Calculated properties

clean m-ZrO2(-111), surface Zr atom (bonded to 6 O, and to I of the adsorbate; 1.4 Å below the adsorbate-free surface's top heavy atom; one of 4 alike) beside reacted TiI4 (split into I3Ti (on O and Zr) and I (on Zr)), surface coverage 0.75 nm⁻²; r²SCAN on r²SCAN+rVV10 geometries (remark: other products may be lower); Q_Bader of Zr (ground state): 2.60 e; Bader charge on core-ionised Zr, counting the hole's positive charge: 2.60 e; initial-state Zr 3d5/2 CLS range over like atoms (max − min): 0.41 eV